DFT results

Q: What does r2SCAN+U give for monoclinic Ba1 Cr1 O4 Sr1 (P2₁/m) (remark: has imaginary modes)?
A: The phonon ω_min (imaginary modes negative) is -62 cm⁻¹, the maximum phonon wavenumber is 806 cm⁻¹ and the ωLO,max at Γ is 804 cm⁻¹.